Calculated properties

When O on P's site next to O on P's site in zinc-blende InP [F-43m] (charge 0, C2v symmetry, local vibrational mode: the 2nd highest of 5, shared by the defect's O and O) is calculated with DFT-r2SCAN, the fractional contribution of one of the defect's two oxygen atoms to the kinetic energy of the mode is 0.51, the proportion of the vibrational mode's kinetic energy carried by the other atom of the defect's O pair is 0.41 and the angle between ⟨111⟩ and the displacement of one of the two O atoms in the defect is 17 deg.
When Si on Ga's site next to interstitial N in wurtzite GaN [P63mc] (charge +1, Cs symmetry, local vibrational mode: the 4th highest of 11) is calculated with DFT-r2SCAN (remark: may lie within the host's longitudinal optical band), the fraction of the mode's kinetic energy on one N atom 1.35 Å from the defect N atom is 0.32, the fractional contribution to the mode's kinetic energy from the larger contributor of 2 nitrogen atoms 1.78 Å from the defect's silicon is 0.19, the fraction of the mode's kinetic energy localized on the defect's Si atom is 0.14 and the mode kinetic energy fraction on N at 1.78 Å from the defect Si atom (lower value of 2 such neighbors) is 0.13.
When a pair made of C replacing O and La replacing Hf in monoclinic HfO$_2$ [P2$_1$/c] (charge +3, at a 3-fold site of O, C1 symmetry, local vibrational mode: the 3rd highest of 3) is calculated with DFT-r2SCAN (remark: may lie within the host's longitudinal optical band), the squared amplitude of the normalised mass-weighted eigenvector on one O atom at a distance of 1.30 Å from the defect C is 0.43, the squared amplitude of the normalised mass-weighted eigenvector on one O atom at a distance of 1.32 Å from the defect C is 0.40 and the fraction of the mode's kinetic energy localized on the defect's C atom is 0.13.
We ran DFT-r2SCAN on P on Te's site next to P on Te's site in zinc-blende CdTe [F-43m] (charge +1, C2v symmetry, local vibrational mode: the 2nd highest of 5, shared by the defect's P and P) and found that its fractional contribution of one of the defect's two phosphorus atoms to the kinetic energy of the mode is 0.47, its proportion of the vibrational mode's kinetic energy carried by the other atom of the defect's P pair is 0.47 and its angle between ⟨110⟩ and the displacement of one of the two P atoms in the defect is 0 deg.
When Si on Zn's site next to a vacancy of Zn in wurtzite ZnO [P63mc] (charge 0, C1 symmetry, local vibrational mode: the 2nd highest of 5 found about its light atoms, mainly a stretch of O-Si) is calculated with DFT-r2SCAN (remark: further local modes may be missing), the fraction of the mode's kinetic energy localized on the defect's Si atom is 0.44, the proportion of the vibrational mode's kinetic energy carried by an O neighbour 1.67 Å away from the Si of the defect (greatest share of 3 such neighbours) is 0.38, the mode kinetic energy fraction on O at 1.67 Å from the defect Si atom (2nd highest value among 3 such neighbors) is 0.11, the proportion of the vibrational mode's kinetic energy carried by an O neighbour 1.67 Å away from the Si of the defect (3rd greatest share of 3 such neighbours) is 0.03 and the polar angle θ of the displacement relative to c (defect Si) is 52 deg.
When C on As's site next to Si on B's site in cubic BAs [F-43m] (charge 0, C3v symmetry, local vibrational mode: the 4th highest of 9, mostly of atoms other than the defect's C and Si, 2-fold degenerate, in a phonon gap) is calculated with DFT-r2SCAN, the mode KE fraction on one B at 1.72 Å from defect C (max. of 3 values) is 0.15, the mode KE fraction on one B at 1.72 Å from defect C (2nd highest of 3 values) is 0.14, the kinetic energy fraction of the mode localised on the 3rd largest contributor of the 3 B neighbours at 1.72 Å from the defect C is 0.14, the normalized kinetic energy distribution (KED) weight of the B atom contributing most to the mode out of 4 nearby is 0.07, the normalized kinetic energy distribution (KED) weight of the B atom contributing 2nd most to the mode out of 4 nearby is 0.05 and the normalised kinetic energy distribution (KED) weight of the B atom contributing 3rd most to the mode out of 4 nearby is 0.05.
When a pair made of Si replacing La and a H interstitial defect in A-La$_2$O$_3$ (charge +2, C1 but nearly Cs symmetry, local vibrational mode: the highest of 7, mainly a stretch of O-H) is calculated with DFT-r2SCAN (remark: may depend on the cell's size and k-points), the fraction of the mode's kinetic energy localized on the defect's H atom is 0.94, the squared amplitude of the normalised mass-weighted eigenvector on one O atom at a distance of 0.97 Å from the defect H is 0.06 and the polar angle θ of the displacement relative to c (defect H) is 47 deg.
When Si on C's site next to Ti on Si's site in 4H-SiC [P63mc] (4H polytype, charge +3, Cs symmetry, local vibrational mode: the 5th highest of 6, mostly of atoms other than the defect's Si, in a phonon gap) is calculated with DFT-r2SCAN (remark: the ground state's spin is unsure), the kinetic energy distribution (KED) fraction for one carbon atom 1.93 Å from the defect's silicon is 0.33, the fraction of the mode's kinetic energy on one Si atom 2.40 Å from the defect Si atom is 0.12, the squared amplitude of the normalized mass-weighted eigenvector on a C atom close to the defect is 0.07, the kinetic energy distribution (KED) fraction for one carbon atom 1.81 Å from the defect's silicon is 0.07 and the kinetic energy distribution (KED) fraction for one carbon atom 1.88 Å from the defect's silicon is 0.05.
When a pair made of Mg replacing Al and N replacing O in corundum (Al$_2$O$_3$) (charge +1, C1 symmetry, local vibrational mode: the only one, mainly a stretch of O-N) is calculated with DFT-r2SCAN (remark: may lie within the host's longitudinal optical band), the fraction of the mode's kinetic energy localized on the defect's N atom is 0.48, the squared amplitude of the normalised mass-weighted eigenvector on one O atom at a distance of 1.45 Å from the defect N is 0.29, the squared amplitude of the normalised mass-weighted eigenvector on one Al atom at a distance of 1.92 Å from the defect N is 0.04, the fraction of the mode's kinetic energy localized on the defect's Mg atom is 0.03 and the polar angle θ of the displacement relative to c (defect N) is 27 deg.